In experiments on ZrC (Fm-3m), the mean surface energy is 0.9 J/m². When the (001) surface of rock-salt ZrC (Fm-3m) (14.0 Å film) is calculated with PBEsol, the surface energy per unit area is 1.8 J/m².